{"compound": "2×1-reconstructed Si(001), otherwise H-terminated", "system": "reaction SiH2Cl2(g) → SiH2Cl* + Cl* (dissociative adsorption; SiH2Cl goes to the C atom and Cl to the Si atom) at the two atoms of one dimer (bare Si and bare C), 2.36 nm² cell", "method": "RPBE//r²SCAN+rVV10", "remark": "r2SCAN+rVV10 missed its lab check on barriers", "surface reaction barrier from the adsorbed reactant, E_act [eV]": -0.05, "saddle-point energy relative to the separated reactants [eV]": 0.29, "reverse reaction barrier [eV]": 1.65, "overall reaction barrier, maximum energy rise from any state to a subsequent state [eV]": 0.34}
{"compound": "hydroxylated α-quartz SiO2(0001) surface with a geminal silanol density of 9.7 OH/nm²", "system": "etch step (*O)2SiF2 + HF(g) + HF(g) → (*O)SiF3 + *OH + HF(g) (HF breaking the Si-O back bond, with a second HF as the proton's relay), 1.44 nm² cell", "method": "RPBE//r²SCAN+rVV10", "remark": "r2SCAN+rVV10 missed its lab check on barriers; a higher saddle may lie on the way; the saddle covers only a later part of the step", "forward activation barrier starting from the adsorbed reactant [eV]": 1.77, "transition-state energy vs. reactants at infinite separation [eV]": 1.09}